First-principles data

* aqueous conversion of [Y(C2H4NO2)(OH)(H2O)5]⁺ (dodecahedral, singlet, ligand bound by 1 amine N and 1 carboxyl O) to [Y(C2H4NO2)(OH)(H2O)4]⁺ (pentagonal bipyramidal, singlet, ligand bound by 1 amine N and 1 carboxyl O), balanced by liquid water; ligand, in any protonation state: glycinate: ωB97M-V/SMD//B3LYP-D4 with no outer waters (remark: not checked against measurements) Gibbs energy change under standard-state conditions at 25 °C -2.9 kJ/mol
* aqueous conversion of [TiF4(OH)(H2O)]²⁻ (octahedral, doublet) to [TiF4(OH)]²⁻ (trigonal bipyramidal, doublet), balanced by liquid water: r²SCAN-D4/SMD//B3LYP-D4 with no outer waters (remark: not checked against measurements) Gibbs energy change under standard-state conditions at 25 °C -0.6 kJ/mol
* the aqueous conversion of [Te(PO4)(OH)5]²⁻ (octahedral, singlet, ligand bound by 1 phosphoryl O) to [TeO(HPO4)(OH)4]²⁻ (octahedral, singlet, ligand bound by 1 phosphoryl O, protonated at phosphoryl O), balanced by liquid water; ligand, in any protonation state: phosphate: ωB97M-V/SMD//B3LYP-D4 with no outer waters (remark: not checked against measurements) Gibbs energy change under standard-state conditions at 25 °C -7.4 kJ/mol
* aqueous conversion of [Ca(C2HO4)(H2O)6]⁺ (dodecahedral, singlet, ligand bound by 2 carboxyl O, protonated at carboxyl O) to [Ca(C2HO4)(H2O)5]⁺ (pentagonal bipyramidal, singlet, ligand bound by 2 carboxyl O, protonated at carboxyl O), balanced by liquid water; ligand, in any protonation state: oxalate: ωB97M-V/SMD//B3LYP-D4 with no outer waters (remark: not checked against measurements) Gibbs energy change under standard-state conditions at 25 °C -0.8 kJ/mol
* aqueous conversion of [MoO(NO3)(OH)2(H2O)2] (distorted octahedral, doublet, ligand bound by 1 O) to [MoO(NO3)(OH)2(H2O)] (octahedral, doublet, ligand bound by 2 O), balanced by liquid water; ligand, in any protonation state: nitrate: PBE0-D3(BJ)/SMD//B3LYP-D4 with no outer waters (remark: not checked against measurements) Gibbs energy change under standard-state conditions at 25 °C -5.4 kJ/mol
* the aqueous conversion of [Ba(C2O4)(H2O)8] (tricapped trigonal prismatic, singlet, ligand bound by 1 carboxyl O) to [Ba(C2O4)(H2O)7] (dodecahedral, singlet, ligand bound by 1 carboxyl O), balanced by liquid water; ligand, in any protonation state: oxalate: PBE0-D3(BJ)/SMD//B3LYP-D4 with no outer waters (remark: not checked against measurements) Gibbs energy change under standard-state conditions at 25 °C -12.6 kJ/mol